Crystal	Case	Functional	Remark	⁷¹Ga QCC (C_Q) [MHz]
amorphous InGaZnO4 cooled from the melt at 270 K/ps	Ga atom (bonded to 4 O; 3.00 Å from the defect) at interstitial H (charge -1; as H on metal; nearest metals Zn at 1.7 Å, In at 1.9 Å, Zn at 2.6 Å, Ga at 2.8 Å and Ga at 3.0 Å)	LAK on r²SCAN geometries	such values missed their lab check; a learned potential made the glass; usually not the lowest form at this charge	19.5